DFT results

Rb2LiBrF6 [Pmmn] was studied in r²SCAN, where its E_form equals -2.19 eV per atom.

La2MgAu3Ga4 [P-4m2] was studied in r²SCAN, where its E_form equals -0.72 eV per atom.

La5ZnGe3 [P63/mcm] was studied in r²SCAN, where its E_form equals -0.71 eV per atom.

Y8C3Te2 [P-1] was studied in r²SCAN, where its E_form equals -0.72 eV per atom.